When a neutral missing aluminum atom in AlGa2N2P (space group P63mc) (36-site supercell) is calculated with r2SCAN+D4, the density of states within about 0.4 eV of the Fermi level is 0.190 states/eV per atom.
We ran HSE06 on a GePt2Sr(10-10) slab (space group P63/mmc) (3.8 Å slab) (remark: doubtful) and found that its density of states within about 0.2 eV of the Fermi level is 0.596 states/eV per atom.
We ran HSE06 on a (110) film of PtAg3Zn4 (about 8 Å thick, with Cu for the outermost Ag) and found that its computed band gap is 0.0 eV.
We ran PBEsol on lead incorporated on the thallium sublattice in AgCl6Na2Tl (space group R3) (1 of 4 replaced) and found that its computed widest gap near the Fermi level is 2.025 eV and its computed gap between filled and empty levels is 0.000 eV.